Computed values

Q: What does PBEsol against the same structure relaxed again give for β-Mg₂O₄Si (compare: structure)?
A: The PBEsol energy relative to the lower-energy structure in its trial report is 38 meV atom⁻¹.

Task: estimate the PBEsol against the same structure relaxed again result for Ni3Ga7 in Im-3m (compare: structure).
Answer: PBEsol energy relative to the lower-energy structure in its trial report -9 meV atom⁻¹